Computed values

Compound, Space group, Case, Method, Remark, Result
"amorphous mixed oxide of indium, gallium and zinc in the atomic proportions 10:1:1", -, "Ga atom (neighbours O at 1.83, 1.84 and 1.85 Å; H at 1.68 Å; nearest metal In at 2.89 Å; 1.68 Å from the defect) at an O vacancy holding two H (charge +2; as one H on metal and a hydroxyl; the missing O was bonded to 2 In and 1 Ga; nearest metals Ga at 1.8 Å, In at 2.0 Å, In at 2.3 Å, In at 3.2 Å and In at 3.5 Å)", r2SCAN ΔSCF, "not checked against measurements; a learned potential made the glass; without the cell's charged background, about 0.2 eV higher per unit of positive charge", Ga 2p XPS binding energy shift vs. the mean over Ga atoms in the defect-free film 0.52 eV
amorphous In-Ga mixed oxide with a molar In-to-Ga ratio of 3:1, -, "random atom, in the absence of defects", HSE06 ΔSCF on r2SCAN geometries, not checked against measurements; a learned potential made the glass, Ga 2p core-level shift (CLS) averaged over 16 sites and referenced to the mean Ga binding energy in the defect-free film -0.06 eV; XPS binding-energy shift of Ga 2p from the gallium average in the defect-free film (lowest value among 16 sites) -0.38 eV; XPS binding-energy shift of Ga 2p from the gallium average in the defect-free film (highest value among 16 sites) 0.31 eV; 1σ width of the Ga 2p core-level shift (CLS) distribution for 16 sites 0.23 eV; Ga 2p BE shift vs. the defect-free film's Ga mean (average of the 9 sites with 4 O as bonded neighbors) -0.05 eV; Ga 2p BE shift vs. the defect-free film's Ga mean (average of the 6 sites with 5 O as bonded neighbors) -0.07 eV
amorphous Al2O3 on β-Ga2O3(-201), -, Ga atom (bonded to 5 O at 1.95 to 2.23 Å and 1 Ga at 2.61 Å; 1.9 Å from the defect's centre; 2.1 Å into the β-Ga2O3 from the interface) at an O vacancy (charge 0; 0.8 Å into the β-Ga2O3 from the interface) in a stack, HSE06 ΔSCF, atoms' shifts narrowly missed their lab check; one small model of the interface; the glass has partly ordered, Ga 2p binding energy shift with respect to the same atom without the defect -0.29 eV
amorphous InGaZnO4 of low density (5.24 g/cm³), -, "Ga atom (neighbours O at 1.83, 1.84 and 1.85 Å; H at 1.52 Å; nearest metal Ga at 2.97 Å; 1.52 Å from the defect) at an O vacancy with one H 3.1 Å away (charge -1; as H on metal; the missing O was bonded to 1 In, 2 Ga and 1 Zn; the metals nearest to the vacant site are Zn at 1.6 Å, In at 2.0 Å, Ga at 2.3 Å, In at 3.2 Å and Ga at 3.4 Å)", HSE06 ΔSCF on r2SCAN geometries, "not checked against measurements; a learned potential made the glass; it may ionize in a larger cell; metals trap two of the electrons, and in HSE06 such forms are almost never as stable as charge +1; without the cell's charged background, about 0.2 eV higher per unit of positive charge", Ga 2p XPS binding energy shift vs. the mean over Ga atoms in the defect-free film -0.49 eV
a-Al₂O₃ on a-In₃GaZn₂O₈, -, Ga atom (bonded to 4 O at 1.78 to 1.92 Å; 2.6 Å from the defect's centre; 0.9 Å into the amorphous In3GaZn2O8 from the interface) at an O vacancy with added H (charge +3; 0.9 Å into the amorphous In3GaZn2O8 from the interface) in a stack, r2SCAN ΔSCF on HSE06 geometries, atoms' shifts narrowly missed their lab check; one small model of the interface; includes a wider rearrangement of the stack; atoms move off their sites; the passivant doesn't stay bonded at the defect, Ga 2p binding energy shift with respect to the same atom without the defect 0.98 eV
amorphous Ga-Zn oxide (Ga:Zn = 5:1), -, "Ga atom (neighbours O at 1.78, 1.84, 1.88 and 2.09 Å; nearest metal Ga at 3.11 Å; 1.68 Å from the defect) at an O vacancy (charge +2; the missing O was bonded to 3 Ga; nearest metals Ga at 1.7 Å, Ga at 2.4 Å, Ga at 2.7 Å, Ga at 2.9 Å and Ga at 3.2 Å)", LAK ΔSCF on r2SCAN geometries, "not checked against measurements; a learned potential made the glass; without the cell's charged background, about 0.2 eV higher per unit of positive charge", Ga 2p XPS binding energy shift vs. the mean over Ga atoms in the defect-free film 0.40 eV
Ga₂O₃ in the amorphous state, -, "Ga atom (with a share of the trapped electrons; neighbours O at 1.87, 1.89 and 1.92 Å; nearest metal Ga at 2.46 Å; 1.53 Å from the defect) at an O vacancy (charge 0; the missing O was bonded to 3 Ga; nearest metals Ga at 1.4 Å, Ga at 1.5 Å, Ga at 2.8 Å, Ga at 3.2 Å and Ga at 3.3 Å)", r2SCAN ΔSCF, not checked against measurements; a learned potential made the glass, Ga 2p XPS binding energy shift vs. the mean over Ga atoms in the defect-free film -0.53 eV
amorphous In-Ga-Zn oxide (In:Ga:Zn = 5:1:3), -, "Ga atom (with a share of the trapped electrons; neighbours O at 1.87, 1.88 and 1.93 Å; nearest metal Zn at 2.46 Å; 1.42 Å from the defect) at an O vacancy (charge 0; the missing O was bonded to 1 In, 1 Ga and 1 Zn; nearest metals Ga at 1.4 Å, Zn at 1.6 Å, In at 2.1 Å, Zn at 3.3 Å and Zn at 3.4 Å)", r2SCAN ΔSCF, not checked against measurements; a learned potential made the glass, Ga 2p XPS binding energy shift vs. the mean over Ga atoms in the defect-free film -0.60 eV
a-Al₂O₃ on a-InGaZnO₄, -, Ga atom (bonded to 4 O at 1.89 to 2.01 Å and 1 S at 2.24 Å; bonded to the added S; 0.7 Å into the amorphous InGaZnO4 from the interface) at an O vacancy with added S (charge 0; 2.6 Å into the amorphous InGaZnO4 from the interface) in a stack, r2SCAN ΔSCF on HSE06 geometries, atoms' shifts narrowly missed their lab check; one small model of the interface, Ga 2p binding energy shift with respect to the same atom without the defect 0.09 eV
amorphous In-Ga oxide (In:Ga = 1:5), -, "Ga atom (neighbours O at 1.82, 1.91, 1.91, 1.95 and 1.96 Å; nearest metal Ga at 2.87 Å), defect-free, quenched sample 5", HSE06 ΔSCF on r2SCAN geometries, not checked against measurements; a learned potential made the glass, Ga 2p XPS binding energy shift vs. the mean over Ga atoms in the defect-free film -0.41 eV
amorphous In-Ga mixed oxide with a molar In-to-Ga ratio of 2:1, -, "Ga atom (neighbours O at 1.82, 1.85 and 1.86 Å; H at 1.57 Å; nearest metal Ga at 3.14 Å; 1.57 Å from the defect) at an O vacancy holding one H (charge -1; as H on metal; the missing O was bonded to 1 In and 2 Ga; nearest metals In at 1.7 Å, Ga at 1.9 Å, Ga at 2.4 Å, In at 3.2 Å and Ga at 3.4 Å)", r2SCAN ΔSCF, "not checked against measurements; a learned potential made the glass; it may ionize in a larger cell; metals trap two of the electrons, and in HSE06 such forms are almost never as stable as charge +1; without the cell's charged background, about 0.2 eV higher per unit of positive charge", Ga 2p XPS binding energy shift vs. the mean over Ga atoms in the defect-free film -0.47 eV
corundum (Al₂O₃), -, "Cl substitutional on O complexed with a Ga substitutional on Al (Cl_O–Ga_Al), charge -1, atom: Ga with 3 O at 2.04 to 2.16 Å and 1 Cl at 2.55 Å, part of the defect", HSE06 ΔSCF on r2SCAN geometries, "such values missed their lab check, which had only other elements", Ga 2p core-level shift with respect to Ga_Al in the 0 charge state -2.52 eV
"amorphous mixed oxide of indium, gallium and zinc in the atomic proportions 3:1:2", -, "Ga atom (neighbours O at 1.87, 1.92, 1.96 and 2.02 Å; H at 1.73 Å; nearest metal In at 3.03 Å; 1.73 Å from the defect) at interstitial H (charge -1; as H on metal; nearest metals Ga at 1.7 Å, In at 1.9 Å, In at 2.3 Å, Zn at 3.2 Å and Ga at 3.5 Å)", LAK ΔSCF on r2SCAN geometries, "not checked against measurements; a learned potential made the glass; usually not the lowest form at this charge; without the cell's charged background, about 0.2 eV higher per unit of positive charge", Ga 2p XPS binding energy shift vs. the mean over Ga atoms in the defect-free film 0.11 eV
HfO₂ layer on the (0001) surface of GaN, -, Ga atom (bonded to 3 N at 1.92 to 1.95 Å and 1 O at 1.97 Å; 4.0 Å from the defect's centre; 0.9 Å into the GaN from the interface at the Ga face (0001) of GaN) at an O vacancy (charge +2; 2.5 Å into the amorphous HfO2 from the interface at the Ga face (0001) of GaN) in a stack, PBEsol ΔSCF on HSE06 geometries, atoms' shifts narrowly missed their lab check; one small model of the interface, Ga 2p binding energy shift with respect to the same atom without the defect 0.57 eV; initial-state Ga 2p binding energy shift relative to the same atom in the defect-free structure 0.57 eV; final-state relaxation contribution to the Ga 2p BE shift vs. the same atom with no defect 0.00 eV
amorphous Ga-Zn mixed oxide with a molar Ga-to-Zn ratio of 2:1, -, "Ga atom (with a share of the trapped electrons; neighbours O at 1.85, 1.86 and 1.86 Å; nearest metal Ga at 2.41 Å; 3.45 Å from the defect) at interstitial H (charge -1; as a hydroxyl; nearest metals Ga at 2.3 Å, Zn at 2.5 Å, Ga at 2.7 Å, Zn at 2.8 Å and Ga at 2.9 Å)", HSE06 ΔSCF on r2SCAN geometries, "not checked against measurements; a learned potential made the glass; metals trap two of the electrons; without the cell's charged background, about 0.2 eV higher per unit of positive charge", Ga 2p XPS binding energy shift vs. the mean over Ga atoms in the defect-free film -0.91 eV
Al₀.₂₅Ga₀.₇₅As coherently grown on (001)-oriented GaAs, -, Ga atom (bonded to 4 As at 2.44 to 2.49 Å; 2.5 Å from the defect's centre; 6.3 Å into the Al0.25Ga0.75As from the interface) at interstitial H (charge -1; 4.8 Å into the Al0.25Ga0.75As from the interface) in a stack, r2SCAN ΔSCF on HSE06 geometries, atoms' shifts narrowly missed their lab check; one small model of the interface; the alloy is an ordered stand-in, Ga 2p binding energy shift with respect to the same atom without the defect -0.35 eV
"amorphous mixed oxide of indium, gallium and zinc in the atomic proportions 1:3:6", -, "Ga atom (with a share of the trapped electrons; neighbours O at 1.90, 1.94 and 1.99 Å; nearest metal Zn at 2.47 Å; 1.79 Å from the defect) at an O vacancy holding one H (charge -1; as H on metal; the missing O was bonded to 1 Ga and 3 Zn; nearest metals Zn at 1.7 Å, Ga at 1.8 Å, Zn at 2.1 Å, Zn at 2.1 Å and Ga at 3.4 Å)", HSE06 ΔSCF on r2SCAN geometries, "not checked against measurements; a learned potential made the glass; it may ionize in a larger cell; metals trap two of the electrons, and in HSE06 such forms are almost never as stable as charge +1; without the cell's charged background, about 0.2 eV higher per unit of positive charge", Ga 2p XPS binding energy shift vs. the mean over Ga atoms in the defect-free film -0.89 eV
amorphous In-Ga oxide (In:Ga = 1:2), -, "Ga atom (neighbours O at 1.84, 1.86, 2.08 and 2.18 Å; H at 1.54 Å; nearest metal Ga at 3.08 Å; 1.54 Å from the defect) at an O vacancy with two H 3.5 and 4.1 Å away (charge 0; as two H on metals; the missing O was bonded to 1 In and 2 Ga; the metals nearest to the vacant site are Ga at 2.0 Å, In at 2.0 Å, Ga at 2.3 Å, In at 3.0 Å and In at 3.5 Å)", HSE06 ΔSCF on r2SCAN geometries, not checked against measurements; a learned potential made the glass, Ga 2p XPS binding energy shift vs. the mean over Ga atoms in the defect-free film -0.18 eV
zincblende GaAs, "F4̄3m, No. 216", "Ta substitutional on Ga (Ta_Ga), charge +2, atom: Ga with 4 As at 2.44 to 2.53 Å, 4.1 Å from the defect", r2SCAN ΔSCF, "such values missed their lab check, which had only other elements; one k-point can split like atoms by about 0.3 eV", Ga 2p core-level shift relative to the perfect crystal 0.50 eV; initial-state Ga 2p binding-energy shift with respect to the pristine crystal 0.53 eV; final-state contribution to the Ga 2p core-level shift relative to the perfect crystal -0.03 eV
"amorphous mixed oxide of indium, gallium and zinc in the atomic proportions 1:4:1", -, "Ga atom (neighbours O at 1.95, 1.97, 2.02, 2.04 and 2.10 Å; H at 1.66 Å; nearest metal Zn at 2.74 Å; 1.66 Å from the defect) at interstitial H (charge -1; as H on metal; nearest metals Ga at 1.7 Å, Zn at 1.8 Å, Ga at 2.8 Å, Ga at 3.0 Å and Ga at 3.1 Å)", HSE06 ΔSCF on r2SCAN geometries, "not checked against measurements; a learned potential made the glass; usually not the lowest form at this charge; without the cell's charged background, about 0.2 eV higher per unit of positive charge", Ga 2p XPS binding energy shift vs. the mean over Ga atoms in the defect-free film -0.61 eV
wurtzite GaN, -, "Au interstitial defect (Auᵢ), charge +1, atom: Ga with 3 N at 1.87 to 2.05 Å, 1 Au at 2.26 Å and 2 Ga at 2.53 Å, part of the defect", r2SCAN ΔSCF, "such values missed their lab check, which had only other elements", Ga 2p core-level shift relative to the perfect crystal 1.19 eV; initial-state Ga 2p binding-energy shift with respect to the pristine crystal 1.52 eV; final-state contribution to the Ga 2p core-level shift relative to the perfect crystal -0.33 eV
amorphous In-Ga-Zn oxide (In:Ga:Zn = 1:1:2), -, "Ga atom (with a share of the trapped electrons; neighbours O at 1.85 and 1.86 Å; nearest metal In at 2.76 Å; 2.73 Å from the defect) at an O vacancy (charge 0; the missing O was bonded to 1 In and 2 Zn; nearest metals Zn at 1.9 Å, Zn at 2.0 Å, Ga at 2.7 Å, In at 2.7 Å and Zn at 3.5 Å)", r2SCAN ΔSCF, not checked against measurements; a learned potential made the glass, Ga 2p XPS binding energy shift vs. the mean over Ga atoms in the defect-free film 0.13 eV
zincblende GaP, "F4̄3m, No. 216", "vacancy on the P sublattice (V_P), charge -3, atom: Ga with 3 P at 2.42 to 2.57 Å and 2 Ga at 2.84 Å, 1.8 Å from the defect", PBEsol ΔSCF on r2SCAN geometries, "such values missed their lab check, which had only other elements; metastable, as the same atoms form a lower defect; one k-point can split like atoms by about 0.3 eV", Ga 2p core-level shift relative to the perfect crystal -1.56 eV
"amorphous mixed oxide of indium, gallium and zinc in the atomic proportions 2:3:1", -, "Ga atom (with a share of the trapped electrons; neighbours O at 1.84, 1.92 and 1.93 Å; nearest metal In at 2.75 Å; 1.98 Å from the defect) at an O vacancy (charge 0; the missing O was bonded to 1 In, 1 Ga and 1 Zn; nearest metals In at 1.8 Å, Ga at 2.0 Å, Zn at 2.2 Å, In at 3.3 Å and In at 3.5 Å)", LAK ΔSCF on r2SCAN geometries, not checked against measurements; a learned potential made the glass; includes a lasting rearrangement of the glass, Ga 2p XPS binding energy shift vs. the mean over Ga atoms in the defect-free film -0.19 eV
Al₂O₃/Ga-terminated GaAs(001), -, Ga atom (bonded to 1 O at 2.08 Å and 2 As at 2.62 to 2.66 Å; 0.0 Å from the defect's centre; 0.1 Å into the GaAs from the interface) at a Ga dangling bond (backed by two As and one O) (charge -1; 0.1 Å into the GaAs from the interface) in a stack, HSE06 ΔSCF, atoms' shifts narrowly missed their lab check; one small model of the interface, Ga 2p binding energy shift with respect to the same atom without the defect -1.11 eV
"amorphous mixed oxide of indium, gallium and zinc in the atomic proportions 1:3:2", -, "Ga atom (with a share of the trapped electrons; neighbours O at 1.85, 2.01 and 2.08 Å; nearest metal Zn at 2.57 Å; 1.59 Å from the defect) at an O vacancy with one H 2.1 Å away (charge -1; as H on metal; the missing O was bonded to 1 In, 1 Ga and 1 Zn; the metals nearest to the vacant site are Zn at 1.5 Å, Ga at 1.6 Å, In at 2.4 Å, Ga at 3.1 Å and Zn at 3.3 Å)", HSE06 ΔSCF on r2SCAN geometries, "not checked against measurements; a learned potential made the glass; the structure isn't a minimum in HSE06; metals trap two of the electrons, and in HSE06 such forms are almost never as stable as charge +1; without the cell's charged background, about 0.2 eV higher per unit of positive charge", Ga 2p XPS binding energy shift vs. the mean over Ga atoms in the defect-free film -0.52 eV
"amorphous mixed oxide of indium, gallium and zinc in the atomic proportions 2:1:2", -, "Ga atom (with a share of the trapped electrons; neighbours O at 1.94, 1.96 and 1.97 Å; nearest metal Zn at 2.61 Å; 1.34 Å from the defect) at an O vacancy (charge 0; the missing O was bonded to 2 Ga and 1 Zn; nearest metals Ga at 1.3 Å, Zn at 1.9 Å, Ga at 2.7 Å, Zn at 2.8 Å and In at 3.4 Å)", HSE06 ΔSCF on r2SCAN geometries, not checked against measurements; a learned potential made the glass; includes a lasting rearrangement of the glass, Ga 2p XPS binding energy shift vs. the mean over Ga atoms in the defect-free film -0.46 eV
Al₂O₃ layer on the (0001) surface of GaN, -, Ga atom (bonded to 3 N at 1.91 to 1.93 Å and 1 O at 1.99 Å; 3.9 Å from the defect's centre; 0.9 Å into the GaN from the interface at the Ga face (0001) of GaN) at an O vacancy with added H (charge +3; 2.7 Å into the amorphous Al2O3 from the interface at the Ga face (0001) of GaN) in a stack, r2SCAN ΔSCF on HSE06 geometries, atoms' shifts narrowly missed their lab check; one small model of the interface; the glass has partly ordered; includes a wider rearrangement of the stack; atoms move off their sites; the passivant doesn't stay bonded at the defect, Ga 2p binding energy shift with respect to the same atom without the defect 1.18 eV
"amorphous mixed oxide of indium, gallium and zinc in the atomic proportions 4:1:1", -, "Ga atom (with a share of the trapped electrons; neighbours O at 1.87, 1.88 and 1.96 Å; nearest metal Zn at 2.49 Å; 1.74 Å from the defect) at an O vacancy (charge 0; the missing O was bonded to 2 In, 1 Ga and 1 Zn; nearest metals Zn at 1.7 Å, Ga at 1.7 Å, In at 2.4 Å, In at 2.4 Å and Ga at 3.3 Å)", r2SCAN ΔSCF, not checked against measurements; a learned potential made the glass, Ga 2p XPS binding energy shift vs. the mean over Ga atoms in the defect-free film -0.60 eV
Si₃N₄/Al₀.₂₅Ga₀.₇₅N (polar faces), -, Ga atom (bonded to 4 N at 1.93 to 1.95 Å; 3.0 Å from the defect's centre; 3.3 Å into the Al0.25Ga0.75N from the interface at the metal face (0001) of Al0.25Ga0.75N) at interstitial H (charge +1; 1.4 Å into the Al0.25Ga0.75N from the interface at the metal face (0001) of Al0.25Ga0.75N) in a stack, r2SCAN ΔSCF on HSE06 geometries, atoms' shifts narrowly missed their lab check; one small model of the interface, ΔBE(Ga 2p) vs. the interior average of defect-free Al₀.₂₅Ga₀.₇₅N 0.24 eV
amorphous In-Ga-Zn oxide (In:Ga:Zn = 1:2:1), -, nearest metal to an H on metal at an O vacancy holding two H (charge +2), LAK ΔSCF on r2SCAN geometries, "not checked against measurements; a learned potential made the glass; without the cell's charged background, about 0.2 eV higher per unit of positive charge; some sites include a lasting rearrangement of the glass", "average Ga 2p chemical shift at 4 gallium sites from the mean gallium binding energy in the defect-free film 0.03 eV; minimum Ga 2p core-level binding-energy shift over 4 Ga sites (relative to the Ga mean in the defect-free film) -0.19 eV; highest Ga 2p core-level shift among 4 Ga sites, relative to the mean Ga 2p binding energy of the defect-free film 0.17 eV"
a-HfO₂ on a-InGaZnO₄, -, Ga atom (bonded to 5 O at 1.85 to 2.09 Å; 2.2 Å from the defect's centre; 3.2 Å into the amorphous InGaZnO4 from the interface) at interstitial H (charge +1; 1.0 Å into the amorphous InGaZnO4 from the interface) in a stack, r2SCAN ΔSCF on HSE06 geometries, atoms' shifts narrowly missed their lab check; one small model of the interface, ΔBE(Ga 2p) vs. the interior mean of defect-free amorphous InGaZnO₄ 0.13 eV